Simulation summary

Within PBEsol, RbScF2Cl2 (P4/mmm) is found to have a V/N of 23 A^3/atom.
Within LDA, a neutral Ga-on-As antisite in Ga2PAs (P-4m2) (32-atom cell, from the pure elements) (remark: doubtful: it includes the strain energy of another functional's geometry) is found to have a formation enthalpy of 1.8 eV.
Within SG4, a free-standing 2D crystal of monoclinic Sb₂STe₂ (P2/m, #10) (2-layer stack) is found to have an E_vac − E_CBM of 4.6 eV.
A (001) thin film of NiAu₂ (~13 Å thick, outermost Au replaced by Ag) was studied in PBEsol, where its density of states within about 0.2 eV of the Fermi energy equals 0.833 states/eV per atom, its near-EF spin polarization equals -31.54 % and its largest atomic spin magnetic moment equals 0.248 μ_B.
Within rMS-RPBEl, substitutional Ta on the Nb site (Ta(Nb)) in tetragonal Nb₄NiAs (P4/mcc, #124) (substituted fraction x = 1/16) (remark: doubtful: it includes the strain energy of another functional's geometry) is found to have an energy of substitution of 0.0 eV.
tetragonal TaPd(1 1 0) (P4/mmm, #123) (9.8-Å-thick slab) was studied in HISS, where its calculated bandgap energy equals 0.0 eV.
The (110) surface of Ti2Ni3Si4 (Cmce) (4.7 Å film) was studied in r2SCAN, where its average nearest-neighbor distance equals 2.316 Å, its distance between the top and bottom atomic planes of the slab equals 3.716 Å and its shortest interatomic distance equals 2.197 Å.
tetragonal Ca₄BiTe₂Br(1 0 0) (I4/mmm, #139) (6.3-Å-thick slab) was studied in HSE06, where its calculated minimum direct energy gap equals 2.287 eV.
Within PBEsol, substitutional Ga on the Pt site (Ga(Pt)) in tetragonal Fe₄Pt (I4/m, #87) (substituted fraction x = 1/5) is found to have an energy of substitution of -0.2 eV.
rhombohedral Co₂ZnSn₄ (R3̄m, #166) was studied in r2SCAN, where its a equals 4.215 Å and its cell length c equals 26.00 Å.
orthorhombic HfIn₂(0 1 0) (Cmmm, #65) (6.7-Å-thick slab) was studied in r2SCAN, where its average nearest-neighbor distance equals 3.037 Å, its distance between the top and bottom atomic planes of the slab equals 5.073 Å and its shortest interatomic distance equals 2.969 Å.
Within LDA, tetragonal Mn₈Si (I4/mmm, #139) is found to have a density of states within about 0.2 eV of the Fermi energy of 1.260 states/eV per atom.
Substitutional As on the vanadium site (As(V)) in CsCl-type VRu (substituted fraction x = 1/16) was studied in r2SCAN+D3(BJ)-ATM, where its density of states within about 0.4 eV of the Fermi energy equals 0.954 states/eV per atom, its near-EF spin polarization equals 55.49 %, its net spin magnetic moment per cell equals 11.22 μ_B and its largest atomic spin magnetic moment equals 1.090 μ_B.
orthorhombic TaNbNi (Fddd, #70) was studied in r2SCAN, where its calculated bandgap energy equals 0.0 eV.
Rb substituting for K in KGaH (C2/m) (1 in 24) was studied in HSE06 (remark: doubtful: it includes the strain energy of another functional's geometry), where its energy of substitution equals -0.1 eV.
Substitutional Te on the I site (Te(I)) in rhombohedral CaI₂ (calcium iodide) (R3̄m, #166) (substituted fraction x = 1/24) was studied in B1WC (remark: doubtful: differences from other cells or methods may come from unequal k-meshes, smearings or other settings), where its largest atomic spin magnetic moment equals 0.522 μ_B.